## tetragonal Al4 Ta1 (space group I4/m, #87)
MACE-MPA-0 (machine-learned potential) results
formation energy from the elements: -0.23 eV per atom